Computed values

MgPb2SnS4 [P2/m] by HSE → volume 24 Å³/atom
CuInPd [P2₁/m, no. 11] by MACE-MPA-0 (machine-learned potential) → volume 16 Å³/atom
InSnP [F-43m] by r²SCAN → volume 27 Å³/atom
CaPbScIn [F4̄3m, no. 216] by optB88-vdW → volume 27 Å³/atom
MgHg₆Te₇ [R3m, no. 160], uniaxial [0001] strain of -0.8% by HISS → volume 34 Å³/atom
InAl₃P₃Sb [Amm2, no. 38] by r²SCAN → volume 24 Å³/atom
LuIr2Al3 [P6/mmm] by DFT-LDA → volume 16 Å³/atom
RhCuTe₄ [P2/m, no. 10] by r2SCAN+D3(BJ) → volume 25 Å³/atom
K3Ag3Sb2 [R-3m] by r2SCAN+SOC → volume 31 Å³/atom
TiNbZr₄Zn₆ [I4/mmm, no. 139] by HSE → volume 18 Å³/atom
Pb₅CdS₅Se [P3m1, no. 156], uniaxial [0001] strain of +2% by MACE-MPA-0 (machine-learned potential) → volume 27 Å³/atom
GeSn9 [R3m], -1.5% biaxial strain in the (0001) plane by HSE → volume 33 Å³/atom